First-principles data

HfV2O7 (Pa-3, #205) | r²SCAN | static dielectric constant: 14.5